ωB97M-V/SMD//B3LYP-D4 predicts that H3PO4 attack on a TaO(OH)2-OTaO(OH)2 cluster representing Ta2O5 with Ta–O bond rupture in aqueous medium (microsolvated by 4 extra waters, 1 mol/L etchant, metal binds the entering ligand first) (remark: this method missed its lab check; the change with temperature is unreliable; the metal has fewer neighbors than in many solids, so may react far more easily than its film; the metal may hold too few waters; ωB97M-V's barriers on metals are below measured ones; forms with a further bridge, which can be much lower, were left out) has a maximum Gibbs energy rise from the reactants or any minimum to a later transition state at 80 °C of 64.2 kJ mol⁻¹, a lg(k/s⁻¹) per bond from Eyring theory at 80 °C and c(etchant) = 1 mol/L of 3.4, a maximum Gibbs energy rise from the reactants or any minimum to a later transition state at 160 °C of 66.0 kJ mol⁻¹ and a lg(k/s⁻¹) per bond from Eyring theory at 160 °C and c(etchant) = 1 mol/L of 5.0. HSE06 on r²SCAN geometries predicts that an added Pb atom in a-SiN:H (H content 20 at.%) (charge state +3, EF at midgap, averaged over the lowest-energy site of each cell) (remark: not checked against measurements; the glass is a bond-switching model; charge or spin leaves the guest in some cells; the guest binds to a flaw of the glass in some cells; this method may prefer other sites) has a solution energy relative to a free lead atom of 1.96 eV. r²SCAN+rVV10 gives the reaction O-H* + B(OEt)3 → O-B(OEt)2* + EtOH (first ligand exchange) on hydroxylated α-Al2O3(0001) slab carrying 15.3 bridging OH groups per square nanometre (calculated in a cell of 1.37 square nanometers) a zero-point energy correction to the activation barrier from the adsorbed state of -0.15 eV, a zero-point correction to ETS − E(separated reactants) of -0.15 eV, a zero-point energy correction to the adsorption energy before reaction of 0.01 eV and a zero-point energy correction to the reaction energy (separated reactants to separated products) of -0.04 eV. LAK on r²SCAN geometries predicts that bulk BAs (F-43m) in which 1.56% of the boron sites are occupied by silicon (impurity density 5.7×10²⁰ cm⁻³) (neutral dopants arranged periodically, fixed undoped r2SCAN cell, without spin-orbit interaction) (remark: the same calculation in HSE06 missed its lab check) has an optical effective mass for the same electron doping modeled by a rigid Fermi-level shift in the undoped host of 0.335 m₀ and an unscreened plasma energy of the undoped host in the rigid-band approximation at the same electron concentration of 1.53 eV. LAK on r²SCAN geometries predicts that an O atom (bonded to 2 Ga and 1 Zn; 1.67 Å from the defect) at interstitial H (charge -1; as a hydroxyl; nearest metals Zn at 2.4 Å, Zn at 2.5 Å, Zn at 2.5 Å, Ga at 2.5 Å and Zn at 2.9 Å) in amorphous In-Ga-Zn oxide (In:Ga:Zn = 1:1:2) (remark: such values missed their lab check; a learned potential made the glass; it may ionize in a larger cell; metals trap two of the electrons, and in HSE06 such forms are almost never as stable as charge +1) has a ¹⁷O QCC (C_Q) of 4.20 MHz. r²SCAN+rVV10 predicts that the reaction Si-O + CH3OH → Si-OCH3 + H-O of one molecule with one Si-O bond in amorphous HfSiO4 (at one 1.63 Å bond picked as typical, with the attacked Si bonded to 4 O, and the leaving O to 1 Si and 1 Hf at an angle of 137° to the bond, in the product) (remark: a learned potential made the glass; other bonds change too; the attacked bond doesn't fully break) has a Si–O distance (attacked atom to leaving atom) of 1.76 Å, a distance from the molecule-derived O to the attacked Si site of 1.92 Å, a d(O_molecule–H_transferred) of 2.80 Å and a separation between the departing oxygen and the hydrogen being transferred of 1.01 Å. G0W0@ωB97X-D3(BJ)//ωB97X-D3(BJ) predicts that gaseous CoMe(CO)2 (name: dicarbonyl(methyl)cobalt) (remark: not checked against measurements) has a negative of the energy of occupied level 13 relative to vacuum, counted from the highest, degenerate levels grouped of 12.8 eV, a negative of the energy of occupied level 14 relative to vacuum, counted from the highest, degenerate levels grouped of 15.2 eV, a negative of the energy of occupied level 15 relative to vacuum, counted from the highest, degenerate levels grouped of 15.6 eV, a negative of the energy of occupied level 16 relative to vacuum, counted from the highest, degenerate levels grouped of 16.6 eV, a negative of the energy of occupied level 17 relative to vacuum, counted from the highest, degenerate levels grouped of 16.8 eV and a negative of the energy of occupied level 18 relative to vacuum, counted from the highest, degenerate levels grouped of 19.7 eV. DFT (r2SCAN) gives C_Se in ordered Mg0.125Zn0.875Se (space group #216) (site 16e of an ordered alloy, neighbours 3×Zn and 1×Mg, ⟨d⟩ = 2.47 Å) (remark: the spin is unsure) a number of unpaired electrons (q = +2) of 2, a number of unpaired electrons (q = +1) of 1, a number of unpaired electrons (q = -1) of 1, a number of unpaired electrons (q = -2) of 0.0, a C local moment for q = +2 (PAW sphere) of 0.52 Bohr magnetons and a C local moment for q = +1 (PAW sphere) of 0.34 Bohr magnetons. DFT (r2SCAN) gives Be-Ge co-doped wurtzite AlN with 12.5% Be and 12.5% Ge on the cation sites (zero stress, single Al36Be6Ge6N48 SQS, lowest-energy unconstrained switching path found, 48 f.u. reversed) (remark: not checked against measurements) a ferroelectric switching energy barrier of 77.6 meV per formula unit. DFT (r2SCAN) gives an O atom (bonded to 3 Ga; 2.64 Å from the defect) at an O vacancy with one H 3.0 Å away (charge -1; as H on metal; the missing O was bonded to 3 Ga; the metals nearest to the vacant site are Ga at 1.0 Å, Ga at 1.8 Å, Ga at 2.5 Å, Ga at 3.0 Å and Ga at 3.2 Å) in a-Ga2O3 (remark: not checked against measurements; a learned potential made the glass; metals trap two of the electrons; includes a lasting rearrangement of the glass; without the cell's charged background, about 0.2 eV higher per unit of positive charge; with the core hole its sign may differ) a ΔEB(O 1s, initial state) with respect to the pristine-film O average of -0.40 eV and an initial-state contribution to the O 1s binding energy shift, referenced to the same atom with no defect present of -0.77 eV. HISS predicts that H interstitial near the a-SiO2/β-Ga2O3(-201) interface (5.2 Å into the β-Ga2O3 from interface 2, bonded to 1 O at charge +1, bonded to 2 Ga at charge -1) (remark: one site in one model; the H stays a proton, with its electrons on the stack's own atoms; the same calculation in HSE06 missed its lab check) has a spacing of the (q/q−1) and (q+1/q) charge transition levels, U_eff = ε(q/q−1) − ε(q+1/q), at q = 0 of -1.79 eV. DFT (r2SCAN) predicts that the (B_Ga + N_i) complex in GaN (charge -1, Cs symmetry, local vibrational mode: the 3rd highest of 10, shared by the defect's N and B) has an inclination to the c axis of the motion of the boron atom in the defect of 33 degrees.